Simulation summary

a-InGaZnO4 with 6.9 surface OH sites per nm², band of the Si-O stretch of O bonded to Ga and Si (one mode per cell) at the reacting site after the step O-SiH2(NHtBu)* + H2O → O-SiH2(OH)* + tBuNH2 (earlier: SiH2(NHtBu)2 binds at O-H and loses NHtBu as tBuNH2), 1.2 nm² surface cell
functional: DFT-PBEsol
remark: not checked against measurements; one small patch, and a learned potential made the glass; the product may have lower forms
absolute IR intensity A per cell (E-field perpendicular to the surface): 1.7 km/mol

hydroxylated monoclinic HfO2(-111) with terminal and bridging OH densities of 2.3 and 2.3 nm⁻² respectively, band of the bend of OH bonded to Hf (one mode per cell) at the reacting site before the step O-H* + TiCl4 → O-TiCl3* + HCl, 1.3 nm² surface cell
functional: DFT-PBEsol
remark: not checked against measurements
absolute IR intensity A per cell (E-field perpendicular to the surface): 16 km/mol

AlN(10-10), with one NH2 on each top Al and one H on each top N, band of the bend of NH bonded to three Al (the 4th highest in wavenumber of 4 such; one mode per cell) at the reacting site after the step N-H* + HfCl4 → N-HfCl3* + HCl, 0.9 nm² cell
functional: r2SCAN+rVV10
remark: not checked against measurements; noisy force constants; the product may have lower forms
absolute IR intensity A per cell (E-field perpendicular to the surface): 3.3 km/mol

(NH2 + H)/Si(100)-(2×1) with one pair on every dimer and all pairs oriented alike along the row, band of the antisymmetric N-H stretch of NH2 bonded to Hf and Si (one mode per cell) at the reacting site after the step N-H* + Hf(NEtMe)4 → N-Hf(NEtMe)3* + HNEtMe, 1.2 nm² surface cell
functional: r2SCAN+rVV10
remark: not checked against measurements; the product may have lower forms
absolute IR intensity A per cell (E-field perpendicular to the surface): 0.1 km/mol

alpha-cristobalite SiO2 (101) surface carrying 4.9 × 10¹⁴ single silanols/cm², band of the antisymmetric C-H stretch of CH3 bonded to Si (6 modes per cell) at the reacting site before the step O-SiMe3* + ZnEt2 → O-ZnEt* + SiMe3Et (earlier: SiMe3(NMe2) binds at O-H and loses NMe2 as HNMe2), 1.6 nm² surface cell
functional: DFT-PBEsol
remark: not checked against measurements; rough, from few k-points
I_IR per cell (in-plane, x + y): 15 km/mol

pristine W(110), band of the antisymmetric C-H stretch of CH3 bonded to Si (2 modes per cell) at the reacting site after the step SiMe3(NMe2) → SiMe3* + NMe2*, 1.1 nm² surface cell
functional: DFT-PBEsol
remark: not checked against measurements; the product may have lower forms
absolute IR intensity A per cell (E-field perpendicular to the surface): 2.9 km/mol

β-Si3N4(0001) covered with NH2 (6.0 nm⁻²) and NH (6.0 nm⁻²), band of the symmetric Mo-F stretch of F bonded to Mo (mixed with the motion of the slab's own bonds; one mode per cell) at the reacting site after the step N-H* + MoF6 → N-MoF5* + HF, 1.5 nm² surface cell
functional: rev-vdW-DF2
remark: not checked against measurements; other bonds also changed, which the equation doesn't show; the product may have lower forms; less sure, as it couples to atoms that were held
absolute IR intensity A per cell (E-field perpendicular to the surface): 47 km/mol

otherwise H-terminated Si0.75Ge0.25(001)-(2×1), band of the antisymmetric deformation of SiH3 bonded to Si (4 modes per cell) at the reacting site after the step Si2H6(g) → SiH3* + SiH3* (at the two atoms of one dimer (bare Si and bare Si)), 2.4 nm² surface cell
functional: r2SCAN+rVV10
remark: not checked against measurements; the product may have lower forms
absolute IR intensity A per cell (E-field perpendicular to the surface): 4.7 km/mol